Simulation summary

Crystal & Case & Functional & Remark & Spacing between cation layers 1 and 2 (counted from the surface, mean of both faces) [Å] \\
\hline
free-standing ZrO$_2$ slab (parent phase: tetragonal P42/nmc, orientation: (101), cation layers: 2) & indices for (a, b, c) = (3.6, 3.6, 5.2) Å, 4 H$_2$O(ads) per 45 Å² on each side & r²SCAN+rVV10 & not checked against measurements & 3.058 \\